Computed values

formula	functional	remark	harmonic free energy of adsorption at 10 Pa and 200 °C [eV]	harmonic free energy of adsorption at 10 Pa and 300 °C [eV]	harmonic free energy of adsorption at 10 Pa and 400 °C [eV]
Si(CH3)3(OCH(CH2N(CH3)2)(CH3)) adsorbed on Ni(111)	rev-vdW-DF2	this method missed its lab check on binding energies	0.05	0.36	0.66